DFT results

Calculations on the band of the skeletal bend at C bonded to two C and three Ru (mixed with the Ru-C stretch of CH bonded to two C and Ru; bend of CH bonded to two C and Ru; one mode per cell) at the reacting site after the step C5H5* → C5H4* + H* (earlier: Cp is adsorbed alone) on bare ruthenium (0001) substrate (1.0 nm² surface cell) with r2SCAN+rVV10 (remark: the product may have lower forms) yield a weight of the assigned motion in the band of 34 %.

With r2SCAN, we obtain for B_{Ge}-P_{Ge} in diamond-cubic germanium in No. 227 (at the measured lattice, charge 0, C3v symmetry, local vibrational mode: the 2nd highest of 4, mainly a stretch of P-B) a KE(defect B)/KE(mode) of 0.87, a KE(defect P)/KE(mode) of 0.10 and a vibration angle of the defect's B atom from a ⟨111⟩ direction of 0 deg.

With HSE06, we obtain for B_{Si}-Si_{Hf} in zircon-type hafnium silicate (charge 0, spin 1/2, about C1 symmetry, nucleus: Hf with 8 O at 2.00 to 2.49 Å, 2.49 Å from the atom with the most spin) (remark: a lower, rearranged state exists; the isotropic part lacks core polarization) a ¹⁷⁷Hf A-tensor eigenvalue of smallest magnitude of -11.6 MHz, an intermediate-magnitude principal value of the ¹⁷⁷Hf hyperfine tensor of -12.2 MHz and a largest-magnitude principal value of the ¹⁷⁷Hf hyperfine tensor of -13.6 MHz.

With r2SCAN+rVV10 on rescaled r2SCAN geometries, we obtain for the V_Pt–S complex in platinum dialuminide in No. 225 (S coordinated by 8 Al, vacancy formation energy included, S from H2S releasing H2, removed Pt referenced to elemental Pt) (remark: not checked against measurements) an E_sol (no ZPE) of 1.25 eV and a dissolution energy with r2SCAN zero-point correction of 1.14 eV.